Mg6SnO8 (space group Fm-3m, no. 225) by r2SCAN -> energy of formation -2.7 eV per atom
TaPt5 (space group C2/m, no. 12) by r2SCAN+rVV10 -> energy of formation -0.6 eV per atom
HfNb2C3 (space group P-3m1, no. 164) by MACE-MPA-0 (machine-learned potential) -> energy of formation -0.5 eV per atom
V2CrCo6Al3 (space group Immm, no. 71) by PBEsol -> energy of formation -0.4 eV per atom
Al4N3P (space group P-43m) by MS0 -> energy of formation -1.1 eV per atom
CsRb3N6I2 (space group P4, no. 75) by PBEsol -> energy of formation -0.7 eV per atom
TiIr (space group Cmmm) by MS2 (remark: doubtful: it includes the strain energy of another functional's geometry) -> energy of formation -0.9 eV per atom
W6SiAs (space group Pm-3, no. 200) by LAK -> energy of formation 0.3 eV per atom
Ge4CuSSe4 (space group R3m) by MACE-MPA-0 (machine-learned potential) -> energy of formation -0.2 eV per atom
Pb2As2STe4 (space group R3m, no. 160) by r2SCAN+rVV10 -> energy of formation -0.2 eV per atom
SbB3O6 (space group C2, no. 5) by revTPSS (remark: doubtful: it includes the strain energy of another functional's geometry) -> energy of formation -2.1 eV per atom
α-NiS (space group P63/mmc, no. 194) by PET-OMat-S (machine-learned potential) -> energy of formation -0.3 eV per atom [expt.: formation enthalpy = -92.8 kJ/mol (NiAs type, 298 K)]